First-principles data

formula	system	theory	remark	result
adsorbate-free hexagonal La₂O₃(0001)	Cl atom (in ClH2Si; bonded to Si, and to La of the surface) of reacted SiH2Cl2 (split into ClH2Si (on La and O) and Cl (on La)), coverage = 0.83/nm2	r²SCAN ΔSCF on r²SCAN+rVV10 geometries	its lab check passed, but had no case like this; other products may be lower; a little less sure, as it converged slowly	Cl 2p3/2 BE (vs. E_vac of the adsorbate-free surface, one-point calibration to experiment) 204.36 eV
amorphous HfO₂ bearing 6.7 OH groups per square nanometer	Cl atom (in AlCl2; bonded to Al; accepting 2 H bonds from O) of the adsorbed product of the step O-H* + AlCl3 → O-AlCl2* + HCl, coverage = 0.84/nm2	PBEsol ΔSCF on r²SCAN+rVV10 geometries	its lab check passed, but had no case like this; one small patch, and a learned potential made the glass; the product may have lower forms	Cl 2p3/2 BE (vs. E_vac of the adsorbate-free surface, one-point calibration to experiment) 203.64 eV
hydroxylated monoclinic ZrO₂(1̄11) surface (4.5 bridging OH/nm²)	Cl atom (bonded to Si, and to Zr of the surface; accepting an H bond from O) of intact adsorbed Si2Cl6, coverage = 0.75/nm2	PBEsol ΔSCF on r²SCAN+rVV10 geometries	its lab check passed, but had no case like this; partly dissociated, with a bond stretched by over 18%; a bond of the surface opens	Cl 2p3/2 BE (vs. E_vac of the adsorbate-free surface, one-point calibration to experiment) 203.57 eV
bare (100)-oriented copper surface	Cl atom (bonded to 4 Cu of the surface) of adsorbed atomic Cl, coverage = 0.99/nm2	r²SCAN ΔSCF on r²SCAN+rVV10 geometries	-	Cl 2p3/2 BE (vs. EF, one-point calibration to experiment) 198.70 eV